DFT results

formula; symmetry; theory; result
Li2MnCl4; #74; r2SCAN+rVV10; "density 2.49 g/cm³; energy above competing phases 0 meV/atom; cohesive energy 3.64 eV/atom"
Lu3AsTe2Cl2; #65; r²SCAN; "density 6.57 g/cm³; energy above competing phases 47 meV/atom; cohesive energy 4.76 eV/atom"
Be2CrO4H; P-3m1; r2SCAN+rVV10; "density 3.73 g/cm³; energy above competing phases 42 meV/atom; cohesive energy 5.62 eV/atom"
Ti3Mn2Sb3O; #193; r²SCAN; "density 7.14 g/cm³; energy above competing phases 158 meV/atom; cohesive energy 4.22 eV/atom; states at Fermi level 0.43 per eV per atom"